First-principles data

orthorhombic Ti6IrN4 [Cmcm, no. 63] by DFT-r2SCAN => average net Bader charge per Ti atom 1.61 e, average net Bader charge per Ir atom -2.27 e, average net Bader charge per N atom -1.85 e
Mg8Pt2Au [C2/m] by DFT-r2SCAN => average net Bader charge per Mg atom 1.48 e, average net Bader charge per Pt atom -4.16 e, average net Bader charge per Au atom -3.54 e
CsRbSe2 [P-62m] by r2SCAN+rVV10 => average net Bader charge per Cs atom 0.76 e, average net Bader charge per Rb atom 0.80 e, average net Bader charge per Se atom -0.78 e
orthorhombic Au5Sb [Cmmm, no. 65] by DFT-r2SCAN => average net Bader charge per Au atom -0.12 e, average net Bader charge per Sb atom 0.62 e
tetragonal GaCrSbO6 [P42nm, no. 102] by r2SCAN+U => average net Bader charge per Ga atom 2.06 e, average net Bader charge per Cr atom 2.14 e, average net Bader charge per Sb atom 3.10 e, average net Bader charge per O atom -1.22 e
TiPt2Ga2 [Pmmn] by DFT-r2SCAN => average net Bader charge per Ti atom 1.59 e, average net Bader charge per Pt atom -1.38 e, average net Bader charge per Ga atom 0.59 e
tetragonal Ba8Sb4OF2 [I4/mmm, no. 139] by r2SCAN+rVV10 => average net Bader charge per Ba atom 1.36 e, average net Bader charge per Sb atom -1.90 e, average net Bader charge per O atom -1.48 e, average net Bader charge per F atom -0.89 e
monoclinic ordered Cs1.5K0.5ThTe3 [C2/m, no. 12] by r2SCAN+rVV10 => average net Bader charge per Cs atom 0.76 e, average net Bader charge per K atom 0.79 e, average net Bader charge per Th atom 2.06 e, average net Bader charge per Te atom -1.20 e
monoclinic Ho4Ni10Ga21 [C2/m, no. 12] by DFT-r2SCAN => average net Bader charge per Ho atom 1.52 e, average net Bader charge per Ni atom -0.65 e, average net Bader charge per Ga atom 0.02 e
orthorhombic Sc5TiCu6 [Immm, no. 71] by DFT-r2SCAN => average net Bader charge per Sc atom 1.49 e, average net Bader charge per Ti atom 1.29 e, average net Bader charge per Cu atom -1.46 e
orthorhombic NiPdPt [Cmcm, no. 63] by DFT-r2SCAN => average net Bader charge per Ni atom 0.41 e, average net Bader charge per Pd atom 0.01 e, average net Bader charge per Pt atom -0.41 e
tetragonal Tl3Zn2Cl2F5 [I4/mmm, no. 139] by r2SCAN+rVV10 => average net Bader charge per Tl atom 0.82 e, average net Bader charge per Zn atom 1.45 e, average net Bader charge per Cl atom -0.67 e, average net Bader charge per F atom -0.80 e
MnPt9Sn2 [P4/mmm] by DFT-r2SCAN => average net Bader charge per Mn atom 1.13 e, average net Bader charge per Pt atom -0.40 e, average net Bader charge per Sn atom 1.24 e
trigonal BaPuTiO6 [P-31c, no. 163] by r2SCAN+U => average net Bader charge per Ba atom 1.71 e, average net Bader charge per Pu atom 2.66 e, average net Bader charge per Ti atom 2.35 e, average net Bader charge per O atom -1.12 e
ScAg5Zn2 [Amm2] by DFT-r2SCAN => average net Bader charge per Sc atom 1.55 e, average net Bader charge per Ag atom -0.32 e, average net Bader charge per Zn atom 0.03 e
tetragonal Bi2SF4 [P42/mnm, no. 136] by DFT-r2SCAN => average net Bader charge per Bi atom 2.05 e, average net Bader charge per S atom -1.00 e, average net Bader charge per F atom -0.77 e